| Crystal | Space group | Case | Method | Remark | Result |
|---|---|---|---|---|---|
| α-quartz SiO2 | P3221 | interstitial H | r2SCAN with HSE06 band edges | - | zero-phonon line for hole capture in charge state -1 4.80 eV; relaxation energy E_rel (hole capture, initial charge -1) 2.39 eV; average phonon energy for hole capture in charge state -1 80 meV; lower-bound Huang-Rhys factor for capture of a hole by the defect with charge -1 29.8; classical barrier height Eb for nonradiative h⁺ capture at q = -1 0.60 eV; free-to-bound emission linewidth at 300 K (hole capture in charge state -1) 1.08 eV |
| [LaF2(H2O)6]⁺ + F⁻ ⇌ [LaF3(H2O)5] + H2O in water | - | - | r2SCAN-D4/SMD//B3LYP-D4 with no outer waters | the same calculation in ωB97M-V/SMD missed its lab check; the method's mean absolute error on like measurements is 8.8 log units | base-10 logarithm of the binding constant K at 25 °C 11.3 |
| amorphous indium-gallium oxide (1:1 In:Ga) | - | O atom (neighbours Ga at 1.92 Å (which has 5 O), In at 2.12 Å (5 O), In at 2.21 Å (6 O), In at 2.44 Å (4 O); 2.79 Å from the defect) at an O vacancy (charge +1; the missing O was bonded to 2 In and 1 Ga; nearest metals In at 2.1 Å, In at 2.3 Å, Ga at 3.3 Å, In at 3.4 Å and In at 3.6 Å) | HSE06 on r2SCAN geometries | a learned potential made the glass; it may ionize in a larger cell; this form is never the stable one in HSE06 | s-projected atomic spin population (PAW sphere) 0.017 electrons; p-orbital spin population in the atom's PAW sphere 0.037 electrons |
| gas-phase reaction ZnI2 + HF → ZnFI + HI | - | - | CCSD(T)//PBE0-D3(BJ) | not checked against measurements | reaction enthalpy at 298 K 83.4 kJ/mol |
| Ge | No. 227 | [100] compression with full transverse and shear relaxation | r²SCAN | - | ε_trans along [010] at ε_axial = −12% 4.2 %; ε_trans along [010] at ε_axial = −14% 5.1 %; ε_trans along [010] at ε_axial = −16% 6.1 %; ε_trans along [010] at ε_axial = −18% 7.0 %; ε_trans along [010] at ε_axial = −20% 8.1 %; ε_trans along [010] at ε_axial = −22% 9.1 % |
| polar orthorhombic (Pca21) ZrO2 with Si on 6.25% of the cation sites | - | (111) film at -2% biaxial strain, one quasi-random Zr30Si2O64 cell, uniform polarization reversal through the tetragonal structure | r2SCAN+rVV10 | not checked against measurements; the polar phase is strongly distorted; the reversed state isn't stable | Eb to reach the tetragonal phase 1.2 meV per formula unit |
| molybdenum silicide MoSi2 | - | step running along the [1-10] direction on the (110) facet, C11b structure, unreconstructed, one layer high, from the vicinal (2 2 -1) surface with terraces 15.6 Å wide, lowest-energy edge termination in PBEsol at midway chemical potentials, whose least coordinated atom is Si with 5 neighbours, with 1 more Si atom per period than the crystal and its terraces would have | r2SCAN+rVV10 on rescaled PBEsol geometries | this method missed its lab check | step formation energy per period at chemical potentials midway between the elemental limits 285 meV; ledge energy per unit length at the centre of the chemical potential window set by the pure elements 63.0 meV/Å; molybdenum-rich step-edge formation energy per repeat (μ_Mo at its pure-element value) 653 meV; silicon-rich step-edge formation energy per repeat (μ_Si at its pure-element value) -82 meV |
| the gas-phase dissociation InH → In + H | - | - | B2GP-PLYP-D3(BJ)//ωB97X-D3(BJ) | not checked against measurements | dissociation energy at 0 K 2.37 eV |